Calculated properties

When the (001) surface of CaMgGe [Pnma] (8.3 Å film) is calculated with HSE06, the ionization potential (IP) is 2.73 eV.